DFT results

PBEsol on HSE06 geometries predicts that a defect pair of a germanium vacancy defect and a fluorine dopant on an oxygen site in tetragonal germanium dioxide (charge -2, spin 1/2, about Cs symmetry, nucleus: Ge with 6 O at 1.77 to 1.95 Å, 3.36 Å from the atom with the most spin, mean of 2 alike) has a germanium-73 quadrupole coupling constant (QCC) of 41.9 MHz and a Voronoi spin population of the atom of -0.001 electrons.